Simulation summary

germanium selenide [I4/mmm], at p = 2 GPa / HSE06 hybrid DFT / mean density of states in a window of roughly ±0.2 eV centred on EF: 0.116 states/eV per atom
W3MoN4 [Pm] / DFT (PBEsol) / mean density of states in a window of roughly ±0.2 eV centred on EF: 0.671 states/eV per atom / G_VRH: 76.11 GPa / polycrystalline Young's modulus (Hill): 211.1 GPa / Poisson's ratio (Hill): 0.387 / longitudinal sound velocity vl (polycrystalline): 5.707 km/s / polycrystalline transverse sound velocity: 2.452 km/s
Au3RhHf2 [P4mm], +1% strain along the [110] axis, no transverse cell relaxation / r2SCAN meta-GGA / mean density of states in a window of roughly ±0.2 eV centred on EF: 0.412 states/eV per atom / energy relative to the unstrained structure: 1.664 meV per atom / axial stress under uniaxial loading (tensile positive): 2.994 GPa
SnAlTi4C2 [P-6m2] / HSE06 hybrid DFT / mean density of states in a window of roughly ±0.2 eV centred on EF: 0.273 states/eV per atom
PdHfTe4 [P-3m1] / WC / mean density of states in a window of roughly ±0.2 eV centred on EF: 0.348 states/eV per atom
delta-tungsten carbide, +2.4% strain along the [0001] axis, no transverse cell relaxation / optPBE-vdW / mean density of states in a window of roughly ±0.2 eV centred on EF: 0.137 states/eV per atom / energy relative to the unstrained structure: 16.54 meV per atom / axial stress under uniaxial loading (tensile positive): 20.35 GPa
Cu4ScMg [F-43m], under uniaxial strain of -1% in the [111] direction / r2SCAN meta-GGA / mean density of states in a window of roughly ±0.2 eV centred on EF: 0.488 states/eV per atom / energy relative to the unstrained structure: 0.854 meV per atom / axial stress under uniaxial loading (tensile positive): -1.881 GPa
Cu2MgSrGe2 [P-3m1] / PBEsol+SOC / mean density of states in a window of roughly ±0.2 eV centred on EF: 0.413 states/eV per atom
WP2 [Cmc21] / mTASK / mean density of states in a window of roughly ±0.2 eV centred on EF: 0.152 states/eV per atom
Co2CdMgO4 [R3m] / r2SCAN meta-GGA (remark: not the ground state) / mean density of states in a window of roughly ±0.2 eV centred on EF: 0.253 states/eV per atom / spin polarisation in the vicinity of the Fermi level: -94.24 % / highest spin moment of any atom: 2.523 μ_B
RuRhGaGe [F-43m] / OFR2 / mean density of states in a window of roughly ±0.2 eV centred on EF: 0.259 states/eV per atom / ⟨vF⟩: 3.799 10⁵ m/s
In4LaCa [Imm2], -3% strain along the [100] axis, no transverse cell relaxation / rVV10 / mean density of states in a window of roughly ±0.2 eV centred on EF: 0.558 states/eV per atom
SiGe4C [P3m1], at p = 3 GPa / r2SCAN+D3(BJ) / mean density of states in a window of roughly ±0.2 eV centred on EF: 0.070 states/eV per atom
ZnRh2Pt [Cmmm] / SCAN+rVV10 / mean density of states in a window of roughly ±0.2 eV centred on EF: 0.801 states/eV per atom / ⟨vF⟩: 4.809 10⁵ m/s
CuHf2ZrN [P4/mmm] / mBEEF / mean density of states in a window of roughly ±0.2 eV centred on EF: 0.434 states/eV per atom
Al2CuNiRu [I4mm], under uniaxial strain of +1.2% in the [110] direction / HSE06 hybrid DFT / mean density of states in a window of roughly ±0.2 eV centred on EF: 0.282 states/eV per atom
Ag3AuLa2 [Pmm2], at p = 2 GPa / r2SCAN meta-GGA / mean density of states in a window of roughly ±0.2 eV centred on EF: 0.792 states/eV per atom
MoCo2B2 [I4/mmm], on the lattice of NbCo2B2 / LDA (VWN) / mean density of states in a window of roughly ±0.2 eV centred on EF: 0.665 states/eV per atom
AgTiB [Cmcm], (100)-plane biaxial strain: -2.4% / SCAN / mean density of states in a window of roughly ±0.2 eV centred on EF: 0.341 states/eV per atom
BiZnAgO4 [I-4] / r2SCAN meta-GGA / mean density of states in a window of roughly ±0.2 eV centred on EF: 0.298 states/eV per atom
Sc3InO [Pm-3m] / BEEF-vdW / mean density of states in a window of roughly ±0.2 eV centred on EF: 0.717 states/eV per atom
niobium monohydride [Cccm] / WC / mean density of states in a window of roughly ±0.2 eV centred on EF: 0.288 states/eV per atom / ⟨vF⟩: 6.176 10⁵ m/s
Mo2H [C2/m] / N12 / mean density of states in a window of roughly ±0.2 eV centred on EF: 0.761 states/eV per atom / ⟨vF⟩: 4.763 10⁵ m/s
GaInLi2Ag4 [P4/mmm] / r2SCAN+SOC / mean density of states in a window of roughly ±0.2 eV centred on EF: 0.270 states/eV per atom
SbBN2 [P-4m2] / optB88-vdW (remark: doubtful: it relaxed to a cell whose proportions differ from the given one's by over 8%) / mean density of states in a window of roughly ±0.2 eV centred on EF: 0.556 states/eV per atom / ⟨vF⟩: 3.818 10⁵ m/s
W3VN4 [Amm2] / vdW-DF-cx / mean density of states in a window of roughly ±0.2 eV centred on EF: 0.492 states/eV per atom
Cu6NiPt [P4/mmm] / r2SCAN-L / mean density of states in a window of roughly ±0.2 eV centred on EF: 0.515 states/eV per atom
SnCuPd2 [I4/mmm], (010)-plane biaxial strain: -4.5% / TM / mean density of states in a window of roughly ±0.2 eV centred on EF: 0.325 states/eV per atom / ⟨vF⟩: 9.359 10⁵ m/s / energy relative to the unstrained structure: 32.86 meV per atom / ⟨σ∥⟩ (tension positive): -7.363 GPa
HgMnSe2 [R-3m] / AM05 / mean density of states in a window of roughly ±0.2 eV centred on EF: 0.379 states/eV per atom / ⟨vF⟩: 3.353 10⁵ m/s / spin polarisation in the vicinity of the Fermi level: -36.74 % / highest spin moment of any atom: 2.674 μ_B
NiYGe [P63/mmc], constrained to the YNiSi lattice / DFT-LDA / mean density of states in a window of roughly ±0.2 eV centred on EF: 0.910 states/eV per atom / highest spin moment of any atom: 0.000 μ_B
NiFeSi8 [Cmmm] / DFT-LDA / mean density of states in a window of roughly ±0.2 eV centred on EF: 0.216 states/eV per atom
Pt3Cu [Pmmm] / HSE06 hybrid DFT / mean density of states in a window of roughly ±0.2 eV centred on EF: 0.783 states/eV per atom / ⟨vF⟩: 5.501 10⁵ m/s